Calculated properties

Formula & Symmetry & Theory & Remark & Result \\
\hline
HfPd & P21/m & DFT-HSE06 & doubtful: this method may have relaxed the cell to another structure than the given one & electronic DOS in a window of about ±0.4 eV centered on the Fermi energy 0.465 states/eV per atom \\
Ta$_{2}$FeZn$_{3}$ intermetallic & R$\bar{3}$m & DFT (LDA) & not the ground state & electronic DOS in a window of about ±0.4 eV centered on the Fermi energy 0.951 states/eV per atom; largest on-site spin moment 0.516 Bohr magnetons \\
NaCl-type InTe & - & LAK & - & electronic DOS in a window of about ±0.4 eV centered on the Fermi energy 0.440 states/eV per atom \\
calcium magnesium titanium oxide CaMgTi$_{4}$O$_{8}$ & Amm2 & DFT-PBEsol & - & electronic DOS in a window of about ±0.4 eV centered on the Fermi energy 0.418 states/eV per atom; G$_{VRH}$ 91.20 GPa; Young's modulus (Voigt–Reuss–Hill average) 237.4 GPa; highest zone-center phonon frequency of the computed cell 602.9 cm⁻¹; ΔE$_{mix}$ vs. Cmcm CaTi$_{2}$O$_{4}$ and Cmcm MgTi$_{2}$O$_{4}$ 10.28 meV per atom; isotropic Poisson ratio (VRH) 0.302 \\
yttrium aluminum silicide Y$_{2}$AlSi$_{2}$ & C2/m & DFT (LDA) & - & electronic DOS in a window of about ±0.4 eV centered on the Fermi energy 0.468 states/eV per atom \\
Nb$_{6}$InBi intermetallic & Pm$\bar{3}$ & LDA (VWN) & - & electronic DOS in a window of about ±0.4 eV centered on the Fermi energy 1.179 states/eV per atom \\
PdTa$_{2}$S$_{4}$Se$_{2}$ & C2/m & DFT-r2SCAN & - & electronic DOS in a window of about ±0.4 eV centered on the Fermi energy 0.144 states/eV per atom \\
Sc$_{3}$RuAg$_{2}$ intermetallic & P4/mmm & DFT-PBEsol & - & electronic DOS in a window of about ±0.4 eV centered on the Fermi energy 0.729 states/eV per atom \\